{"formula": "zinc-blende GaAs", "sg": "F4̄3m, no. 216", "case": "Cr_{Ga} center, charge -1, spin 2, about Cs symmetry, nucleus: Cr with 4 As at 2.48 to 2.51 Å, part of the defect and with the most spin", "xc": "PBEsol on HSE06 geometries", "remark": "transition-metal guests' couplings missed their lab check; the orbital term is left out, and may be large", "isotropic ⁵³Cr hyperfine coupling a [MHz]": 11.3, "axial ⁵³Cr hyperfine coupling b (A∥ = a + 2b) [MHz]": -2.66}
{"formula": "wurtzite AlN", "sg": "P6₃mc, no. 186", "case": "Cr_{Al} center, charge 0, spin 3/2, about Cs symmetry, nucleus: Cr with 4 N at 1.95 to 1.98 Å, part of the defect and with the most spin", "xc": "DD-PBE0 on HSE06 geometries", "remark": "transition-metal guests' couplings missed their lab check; the orbital term is left out, and may be large", "isotropic ⁵³Cr hyperfine coupling a [MHz]": 22.1, "axial ⁵³Cr hyperfine coupling b (A∥ = a + 2b) [MHz]": 4.48}
{"formula": "alpha-Ge", "case": "Cr_{Ge} center, at the measured lattice, charge 0, spin 1, about Td symmetry, nucleus: Cr with 4 Ge at 2.47 to 2.48 Å, part of the defect and with the most spin", "xc": "HSE06", "remark": "transition-metal guests' couplings missed their lab check; may be spin-contaminated; the orbital term is left out, and may be large", "isotropic ⁵³Cr hyperfine coupling a [MHz]": 12.6, "axial ⁵³Cr hyperfine coupling b (A∥ = a + 2b) [MHz]": 0.00}